| Compound | Symmetry | System | Functional | Remark | Result |
|---|---|---|---|---|---|
| tetragonal Mg$_{5}$Zr$_{4}$ | #139 | (110) in-plane biaxial strain of -2% | hybrid DFT (HSE06) | - | density of states within about 0.2 eV of the Fermi level 0.479 states/eV per atom; energy relative to the unstrained cell 5.856 meV/atom; mean in-plane stress, positive in tension -2.039 GPa |
| hexagonal YPdCd | #189 | - | TM | - | density of states within about 0.2 eV of the Fermi level 0.768 states/eV per atom |
| tetragonal TiCr$_{5}$Ga$_{2}$ | #115 | ε_[100] = +3%, uniaxial | LAK | - | density of states within about 0.2 eV of the Fermi level 0.619 states/eV per atom |
| BaMgAg2Al | I-4m2 | +1% uniaxial strain along [110], other dimensions held | DFT (PBEsol) | - | density of states within about 0.2 eV of the Fermi level 0.568 states/eV per atom; energy relative to the unstrained cell 0.437 meV/atom; uniaxial stress, positive in tension 0.628 GPa |
| trigonal Fe$_{2}$In$_{3}$ | #164 | (0001) in-plane biaxial strain of +1% | hybrid DFT (HSE06) | - | density of states within about 0.2 eV of the Fermi level 0.253 states/eV per atom; spin polarisation near the Fermi level -8.52 %; largest spin moment on one atom 2.926 μB; energy relative to the unstrained cell 2.034 meV/atom; mean in-plane stress, positive in tension 1.598 GPa |
| tetragonal TiLiAu | #107 | same cell size and shape as TiPdAu | DFT-LDA | - | density of states within about 0.2 eV of the Fermi level 1.006 states/eV per atom; mean Fermi velocity 1.314 10⁵ m/s; largest spin moment on one atom 0.000 μB |
| hexagonal Sn$_{2}$GePb | #187 | - | DFT (r2SCAN) | - | density of states within about 0.2 eV of the Fermi level 0.146 states/eV per atom |
| tetragonal Ti$_{4}$AlN$_{4}$ | #87 | - | rVV10 | - | density of states within about 0.2 eV of the Fermi level 0.452 states/eV per atom |
| orthorhombic WTa | #67 | same cell size and shape as WMo | DFT (PBEsol) | - | density of states within about 0.2 eV of the Fermi level 0.625 states/eV per atom |
| orthorhombic Ti$_{2}$CoPd$_{3}$Ge$_{3}$ | #38 | - | DFT (r2SCAN) | - | density of states within about 0.2 eV of the Fermi level 0.638 states/eV per atom; spin polarisation near the Fermi level 10.77 %; largest spin moment on one atom 1.580 μB |
| cubic CuSn$_{2}$ | #225 | same cell size and shape as IrSn$_{2}$ | hybrid DFT (HSE06) | doubtful | density of states within about 0.2 eV of the Fermi level 0.423 states/eV per atom; mean Fermi velocity 12.14 10⁵ m/s |
| orthorhombic yttrium monophosphide | #63 | - | WC | - | density of states within about 0.2 eV of the Fermi level 0.109 states/eV per atom |
| cubic UNi$_{4}$In | #216 | - | DFT (r2SCAN) | - | density of states within about 0.2 eV of the Fermi level 1.163 states/eV per atom; spin polarisation near the Fermi level 33.33 %; largest spin moment on one atom 1.551 μB |
| rhombohedral MgAg$_{4}$As$_{2}$ | #166 | - | DFT (PBEsol) | - | density of states within about 0.2 eV of the Fermi level 0.150 states/eV per atom |
| tetragonal YRh$_{2}$P$_{2}$ | #129 | - | DFT (PBEsol) | - | density of states within about 0.2 eV of the Fermi level 0.476 states/eV per atom |
| SbB2NAs2 | Imm2 | at 3 GPa | rev-vdW-DF2 | - | density of states within about 0.2 eV of the Fermi level 0.250 states/eV per atom |